{"formula": "rhombohedral Cu₂Ni₃Co₂", "sg": "No. 160", "case": "under biaxial strain of -2% in the (0001) plane", "xc": "PBE", "atomic volume [A^3/atom]": 10.9}
{"formula": "Nb2Se3Te", "sg": "P3m1", "case": "at 4 GPa", "xc": "rev-vdW-DF2", "lattice parameter a [Å]": 3.440, "unit cell dimension c [Å]": 12.61, "density ρ [g/cc]": 7.072, "avg. NN distance r_NN [Å]": 2.619, "mean distance d_avg of the 6 nearest atoms from the Nb site [Å]": 2.637}
{"formula": "tetragonal NiPd₂PtSi₂", "sg": "No. 115", "case": "+1.5% biaxial strain in (100), no Poisson relaxation", "xc": "PET-OMat-S (machine-learned potential)", "E_strain [meV atom⁻¹]": 7.332, "⟨σ_∥⟩ (tension positive) [GPa]": 4.985}
{"formula": "tetragonal GaRu₂EuAs", "sg": "No. 107", "case": "+1.5% biaxial strain in (001), no Poisson relaxation", "xc": "PBE", "maximum spin magnetic moment on a single atom [μB]": 6.487, "E_strain [meV atom⁻¹]": 5.247, "⟨σ_∥⟩ (tension positive) [GPa]": 3.229}
{"formula": "CuSnO2", "sg": "P4mm", "case": "+3% biaxial strain in the (001) plane", "xc": "rev-vdW-DF2", "lattice parameter a [Å]": 3.965, "unit cell dimension c [Å]": 3.906, "density ρ [g/cc]": 5.794, "avg. NN distance r_NN [Å]": 2.071, "minimum first-shell coordination distance d_min of Cu [Å]": 2.002, "distance from copper to the furthest atom in its first coordination sphere [Å]": 2.002}
{"formula": "orthorhombic Ga₃CoMgO₇", "sg": "No. 67", "xc": "PBE+U", "lattice parameter a [Å]": 9.348, "lattice parameter b [Å]": 13.53, "unit cell dimension c [Å]": 4.996}
{"formula": "wurtzite InP", "sg": "P63mc", "lab value": "InP (zincblende, F-43m): Debye temperature 321 K (0 K)", "xc": "PBEsol", "Debye temperature Θ_D from the average sound velocity [K]": 292.6}
{"formula": "InAl3As4", "sg": "P2/m", "case": "at 5 GPa", "xc": "r2SCAN", "computed bandgap energy [eV]": 0.00}
{"formula": "trigonal InYN₂", "sg": "No. 156", "xc": "RPBE", "lowest ω_opt(Γ) (< 0 if imaginary) [cm^-1]": 99.37}
{"formula": "monoclinic W₂TaN₃", "sg": "No. 8", "xc": "revTPSS", "remark": "doubtful: it includes the strain energy of another functional's geometry", "enthalpy of formation [eV atom⁻¹]": -0.50}
{"formula": "orthorhombic NiCo₂Rh", "sg": "No. 25", "case": "under uniaxial strain of -2.4% in the [010] direction", "xc": "PBE", "computed bandgap energy [eV]": 0.00}
{"formula": "trigonal GeSi₄C₄Sn", "sg": "No. 156", "case": "under biaxial strain of +1.6% in the (112̄0) plane", "xc": "SCAN", "computed bandgap energy [eV]": 0.00}